{"compound": "YScAgCu", "space_group": "P4mm", "system": "(1 1 0) slab, 4.8 Å film", "method": "r2SCAN+SOC", "work function [eV]": 3.33}